{"formula": "gas-phase electron-impact dissociative ionization e + Ni(CO)₂(PH₃) → Ni(CO)₂⁺ + PH₃ + 2e", "xc": "ωB97M-V//ωB97X-D3(BJ)", "remark": "not checked against measurements; unsure, as CCSD(T) disagrees; the double hybrid and the other functionals disagree", "thermochemical reaction threshold ΔE(0 K) [eV]": 8.30}
{"formula": "the gas-phase reaction CH3NCH2 → CH2NCH2 + H", "xc": "RPBE//PBE0-D3(BJ)", "remark": "not checked against measurements", "enthalpy change for the reaction at 298 K [kJ mol⁻¹]": 338.4}
{"formula": "(Sc, W) co-doped anatase TiO₂ (2 Sc_Ti + 1 W_Ti in 16 f.u.)", "case": "lowest arrangement found, stress-free, space group P-4m2, the ideal anatase cell's axes a ≤ b", "xc": "DFT (LDA)", "remark": "the same calculation in PBEsol on the r2SCAN+rVV10 structure missed its lab check; functionals give different space groups", "a-axis high-frequency permittivity ε_∞": 6.47, "high-frequency relative permittivity ε_∞ in the b direction": 6.47, "ε_∞ (E ∥ c)": 5.87}
{"formula": "bare Si(100), with buckled dimers (p(2×2))", "case": "O atom (bonded to 2 H, and to Si of the surface) of intact adsorbed H2O, coverage 0.85 per nm²", "xc": "r2SCAN ΔSCF on r2SCAN+rVV10 geometries", "remark": "not checked against measurements", "oxygen 1s core-electron binding energy shift (ΔCEBE) from O bonded to 2 H in gaseous H₂O [eV]": 0.11, "initial-state component of the O 1s binding energy shift with respect to O coordinated by 2 H atoms in gaseous H₂O [eV]": 3.77, "O 1s BE shift due to final-state effects, referenced to O with 2 bonded H neighbors in H₂O vapor [eV]": -3.66}
{"formula": "attack of aqueous HF on GeH(SiH₃)(OH)–H (molecular model of SiGe) with Ge–H bond rupture", "case": "3 further explicit waters, etchant at 1 mol/L, associative path", "xc": "ωB97M-V/SMD//B3LYP-D4", "remark": "this method missed its lab check", "G(reactant complex) − G(separated reactants) at 25 °C [kJ mol⁻¹]": 19.7, "first transition-state Gibbs energy referenced to infinitely separated reactants (germanium–fluorine bond formation and 4 hydrogen transfers, 25 °C) [kJ mol⁻¹]": 64.9, "ΔG_IM relative to the sum of the isolated reactants (adduct intermediate, T = 25 °C) [kJ mol⁻¹]": 7.1, "free energy of the second transition state (Ge–H bond breaking with 4 hydrogen transfers) with respect to the isolated reactants at 25 °C [kJ mol⁻¹]": 128.1, "free energy of the product complex with respect to the isolated reactants at 25 °C [kJ mol⁻¹]": -10.4}
{"formula": "bare Ru(0001) slab", "case": "reaction AlEt3 → AlEt2* + Et* (AlEt3 = triethylaluminium) at a full inhibitor layer of aniline (bound by aniline → C6H6N* + ½ H2; 1.9 per nm²), less one molecule per cell,, 1.57 nm² cell", "xc": "optB88-vdW//r2SCAN+rVV10", "remark": "not checked against measurements; an unconfirmed saddle", "apparent activation energy relative to the separated reactants [eV]": -2.28}
{"formula": "amorphous SiO2 with 4.1 OH per nm²", "case": "(cyclopentadienyl)tris(dimethylamido)hafnium adsorbed on a full inhibitor layer of methanesulfonic acid (bound by MeSO3H + OH* → CH3SO3* + H2O; 3.4 per nm²), less one molecule per cell,, 1.45 nm² cell", "xc": "r2SCAN+rVV10", "remark": "not checked against measurements; one patch of a glass that a learned potential made; the slab has a lower form", "molecular adsorption energy (negative if bound) [eV]": -0.76}
{"formula": "RbAu3Ga2", "sg": "Pnma", "case": "r2SCAN structure, axes b < c < a", "xc": "HSE06 + Boltzmann transport with a constant mean free path", "remark": "the same calculation in r2SCAN missed its lab check; so anisotropic that a polycrystal's value can lie far from the mean", "apparent Hall density at T = 295 K based on the magnitude of the average R_H [×10²² cm⁻³]": 1.37, "Hall mobility per nanometre of carrier mean free path (T = 295 K) [cm² V⁻¹ s⁻¹]": 1.49}
{"formula": "Si0.5Ge0.5(100)-(2×1), with one Cl on each dimer atom", "case": "etch step (*Ge)2GeCl2 → the surface without it + GeCl2(g) (GeCl2 leaving; once the site has reacted with 1 Cl2), at a site where one Ge atom starts bonded to Cl at 2.14, Cl at 2.25, Ge at 2.43, Ge at 2.53 Å, 1.22 nm² cell", "xc": "transition-state theory on HSE06-D3(BJ)//r2SCAN+rVV10", "remark": "r2SCAN+rVV10 missed its lab check on barriers; a lower path may exist; includes the strain of a crowded layer; one random arrangement of the alloy", "log10(k [s⁻¹]) from the initial minimum at 25 °C": -1.9, "log10(k [s⁻¹]) from the initial minimum at 250 °C": 4.9, "log10(k [s⁻¹]) from the initial minimum at 600 °C": 8.4}
{"formula": "SrPtGe", "sg": "P2₁3, No. 198", "case": "r2SCAN structure", "xc": "PBEsol + Boltzmann transport with a constant mean free path", "remark": "the same calculation in r2SCAN missed its lab check", "ordinary R_H (295 K, B → 0) [×10⁻¹⁰ m³/C]": 10.9}
{"formula": "gaseous GaCl(NMe3)", "case": "name: chloro(trimethylamine)gallium", "xc": "r2SCAN-D4//ωB97X-D3(BJ)", "remark": "not checked against measurements; more diffuse functions might bind the anion more; the ion is at best metastable", "vertical detachment energy of the anion [eV]": 0.21}
{"formula": "monoclinic ZrO₂(1̄11), hydroxylated (4.5 bridging OH per nm²)", "case": "reaction O-H* + Zr(NMe2)4 → O-Zr(NMe2)3* + HNMe2 (Zr(NMe2)4 = tetrakis(dimethylamido)zirconium) at a full inhibitor layer of bis(dimethylamino)dimethylsilane (bound by SiMe2(NMe2)2 + H* → SiC4H12N* + C2H7N; 2.3 per nm²), less one molecule per cell,, 1.33 nm² cell, gas at 10 Pa", "xc": "transition-state theory on optB88-vdW//r2SCAN+rVV10", "remark": "not checked against measurements; with estimated vibrations", "Arrhenius activation energy of the reaction from the adsorbed state at 250 °C [eV]": 0.50, "log10[k(250 °C)/s⁻¹] for the adsorbed precursor state reacting": 8.3, "log10 k_r (reverse reaction, k_r in s⁻¹) at 250 °C": 7.9, "log10 of the reactive sticking coefficient at 250 °C": 0.0}
{"formula": "gas-phase reaction Rh(acac)(C2H4)2 + H2 → RhH(C2H4)2 + Hacac", "case": "acac: acetylacetonato", "xc": "ωB97M-V//PBE0-D3(BJ)", "remark": "not checked against measurements; the saddle lies below the separated products; oxidative addition wasn't searched", "ΔH‡ (298 K), one step, relative to separated reactants [kJ mol⁻¹]": 121.2, "one-step Gibbs activation energy at 298 K and 1 bar with respect to the free reactants [kJ mol⁻¹]": 149, "one-step Gibbs activation energy at 500 K and 1 bar with respect to the free reactants [kJ mol⁻¹]": 170, "one-step Gibbs activation energy at 700 K and 1 bar with respect to the free reactants [kJ mol⁻¹]": 193}
{"formula": "polar orthorhombic (Pca21) ZrO2 with Y on 6.25% of the cation sites and compensating vacancies on 1.56% of the O sites", "case": "clamped to the polar phase's (111) plane at +1% biaxial strain, in its own lowest orientation, one quasi-random Zr30Y2O63 cell", "xc": "r2SCAN+rVV10", "effective coordination number (ECN) of Y": 6.4, "d_mean(Y), bond length [angstrom]": 2.269, "effective coordination number (ECN) of Zr": 6.6, "d_mean(Zr), bond length [angstrom]": 2.149, "effective coordination number (ECN) of O": 3.4, "d_mean(O), bond length [angstrom]": 2.153}
{"formula": "gas-phase dissociative ionization e⁻ + Ta(NMe2)2 → Ta(NMe2) + NMe2⁺ + 2 e⁻", "xc": "r2SCAN-D4//ωB97X-D3(BJ)", "remark": "not checked against measurements; a ground state's spin is unsure; the ion is taken intact, though it has a lower isomer", "thermochemical reaction threshold ΔE(0 K) [eV]": 12.30}
{"formula": "gas-phase reaction NbCl5 + NH3 → NbCl4(NH2) + HCl", "xc": "PBE0-D3(BJ)", "modulus of the imaginary harmonic frequency of the transition structure [cm^-1]": 276, "breaking N-H bond length in the transition state [angstrom]": 1.603, "breaking Nb-Cl bond length in the transition state [angstrom]": 3.033, "Cl-H distance of the forming bond at the TS [angstrom]": 1.380, "Nb-N distance of the forming bond at the TS [angstrom]": 2.043}